Relaxed structures from a DFT study of the reaction H2* → 2 H* on Si-terminated tetragonal WSi2(112) precovered with 9.6 H per nm²

They can include metastable forms and reference structures, such as a clean host or a free molecule. Learned potentials proposed many of the starting structures, and made any amorphous part.

A slab (H12Si60W24), relaxed in rev-vdW-DF2 with the first 48 atoms held:
96
Lattice="12.8777 0 0 -3.2607 9.6582 0 0 0 25" pbc="T T F"
Si 3.079 3.092 6
Si 9.518 3.092 6
Si -0.154 6.311 6
Si 6.285 6.311 6
Si 3.051 9.531 6
Si 9.49 9.531 6
Si 5.51 2.3 6.67
Si 11.949 2.3 6.67
Si 2.276 5.519 6.67
Si 8.715 5.519 6.67
Si -0.957 8.739 6.67
Si 5.482 8.739 6.67
W 1.479 1.485 7.322
W 7.918 1.485 7.322
W 4.685 4.705 7.322
W 11.124 4.705 7.322
W 1.451 7.924 7.322
W 7.89 7.924 7.322
Si 3.887 0.671 7.973
Si 10.326 0.671 7.973
Si 0.654 3.89 7.973
Si 7.093 3.89 7.973
Si 3.86 7.109 7.973
Si 10.299 7.109 7.973
Si 3.085 3.098 8.643
Si 9.524 3.098 8.643
Si -0.148 6.317 8.643
Si 6.29 6.317 8.643
Si 3.057 9.537 8.643
Si 9.496 9.537 8.643
W 5.493 2.283 9.294
W 11.932 2.283 9.294
W 2.26 5.503 9.294
W 8.699 5.503 9.294
W -0.973 8.722 9.294
W 5.465 8.722 9.294
Si 1.462 1.468 9.946
Si 7.901 1.468 9.946
Si 4.668 4.688 9.946
Si 11.107 4.688 9.946
Si 1.435 7.907 9.946
Si 7.874 7.907 9.946
Si 3.893 0.676 10.616
Si 10.332 0.676 10.616
Si 0.66 3.896 10.616
Si 7.099 3.896 10.616
Si 3.866 7.115 10.616
Si 10.304 7.115 10.616
W 3.077 3.086 11.296
W 9.516 3.087 11.294
W -0.157 6.306 11.294
W 6.283 6.307 11.295
W 3.05 9.526 11.296
W 9.489 9.526 11.295
Si 5.499 2.295 11.892
Si 11.938 2.296 11.891
Si 2.266 5.515 11.891
Si 8.705 5.513 11.892
Si -0.966 8.732 11.89
Si 5.472 8.734 11.891
Si 1.479 1.458 12.776
Si 7.917 1.458 12.777
Si 4.683 4.676 12.778
Si 11.122 4.676 12.778
Si 1.448 7.895 12.782
Si 7.889 7.896 12.778
W 3.903 0.686 13.231
W 10.341 0.687 13.228
W 0.669 3.905 13.229
W 7.107 3.906 13.229
W 3.875 7.125 13.23
W 10.314 7.124 13.23
Si 3.1 3.038 13.885
Si 9.539 3.038 13.881
Si -0.135 6.257 13.884
Si 6.303 6.257 13.882
Si 3.072 9.475 13.882
Si 9.511 9.477 13.882
Si -0.672 2.116 14.506
Si 5.772 2.111 14.507
Si 2.531 5.335 14.507
Si 8.968 5.334 14.507
Si -0.704 8.559 14.506
Si 5.739 8.554 14.505
H 3.807 0.421 14.959
H 10.23 0.425 14.957
H 0.561 3.645 14.958
H 6.998 3.641 14.957
H 3.766 6.858 14.958
H 10.195 6.863 14.96
H 5.636 2.122 15.999
H 12.068 2.129 15.999
H 2.393 5.348 16
H 8.835 5.341 16.001
H -0.834 8.566 16
H 5.602 8.564 15.998
